Simulation summary

Li₂RhCdIn (R-3m), element: Rh by r²SCAN, with a core hole => mean Rh 3d5/2 BE (with core hole) 306.25 eV, maximum Rh 3d5/2 BE difference between sites 0.47 eV